Computed values

[LDA] CdZn7S7Se in P3m1, No. 156 (remark: doubtful: it includes the strain energy of another functional's geometry): formation energy = -0.81 eV/atom
[GAM] Cr6O in P-31m, No. 162: formation energy = 0.22 eV/atom
[rVV10] PNO2F6 in Cmmm, No. 65: formation energy = -1.83 eV/atom
[r2SCAN+D4] Bi2Te3 in Pnma (remark: doubtful: it includes the strain energy of another functional's geometry): formation energy = -0.22 eV/atom; vs experimental value: Bi2Te3 (R-3m): formation enthalpy -77.4 kJ/mol (298 K)